Calculated properties

Compound & System & Method & Remark & Result \\
\hline
rupture of the Si–N linkage of Si(NHSiH$_{3}$)$_{2}$(OH)–NHSiH$_{3}$ (a molecular model of silicon nitride) by H$_{3}$PO$_{4}$ and H$_{3}$O⁺ acting together in water & 3 further explicit waters, etchant at 1 mol/L, its parts already together, associative path & r2SCAN-D4/SMD//B3LYP-D4 & this method missed its lab check & ΔG of the reactant complex vs. separated reactants (25 °C) 18.5 kJ/mol; Gibbs energy of activation Δ‡G for TS1 measured from the isolated reactants (formation of the Si-O bond, 25 °C) 49.9 kJ/mol; relative Gibbs energy of intermediate 1 (adduct, 25 °C, separated reactants = 0) 17.9 kJ/mol; relative Gibbs energy of the adduct INT2 (25 °C, separated reactants as zero) -3.5 kJ/mol; ΔG(separated reactants → TS2) at 25 °C (H transfer) 5.9 kJ/mol; Gibbs energy ΔG at 25 °C of the third intermediate (an adduct) referenced to infinitely separated reactants -0.8 kJ/mol \\
scission of surface-bound RuCl2(CO)3 into surface-bound RuCl2(CO)2 and CO on Ru(0001) predosed with B to 23.6 atoms/nm² & 1.02 nm² of surface per periodic cell & harmonic transition-state theory on rev-vdW-DF2 & this method missed its lab check on clean surfaces' barriers; the layer has a lower arrangement that the search missed; the barrier may be too high, as the path starts above the reactants' lowest state; the saddle has no imaginary mode on a rigid slab; the search may have missed a lower arrangement of the layer; a lower path, on which other bonds change too, may exist; may be too fast, as any rise to the separated fragments isn't counted & log10 γ at 300 °C, γ = reaction probability per gas-surface collision 0.0 \\